Computed values

Within DFT-r2SCAN, Pd3Ni3Fe2 (Pmmm) is found to have a B0 of 194 GPa.
A-site-ordered perovskite BaLaCo2O6 (P4/mmm) was studied in r2SCAN+U, where its B0 equals 170 GPa.
Within DFT-r2SCAN, ordered Hf0.5Zr4.5Al (P4/mmm) is found to have a B0 of 97 GPa.
Within DFT-r2SCAN, Al8Co2Sm (Pbam) is found to have a B0 of 113 GPa.
sodium astatide (NaAt) (Fm-3m) was studied in r2SCAN+rVV10, where its B0 equals 17 GPa.
Within DFT-r2SCAN, Y3In2Al (P4/mmm) is found to have a B0 of 64 GPa.
Fe4MnNb (F-43m) was studied in DFT-r2SCAN, where its B0 equals 161 GPa.
Ni2Mg3Ca2 (C2/m) was studied in DFT-r2SCAN, where its B0 equals 47 GPa.
Within DFT-r2SCAN, AlAu8Ag2 (C2/m) is found to have a B0 of 141 GPa.
PtSrGeSi2 (I4mm) was studied in DFT-r2SCAN, where its B0 equals 98 GPa.
NiCo3Y2P4 (P-4m2) was studied in DFT-r2SCAN, where its B0 equals 163 GPa.
Within DFT-r2SCAN, Ba2Lu2O5 (P4/mmm) is found to have a B0 of 105 GPa.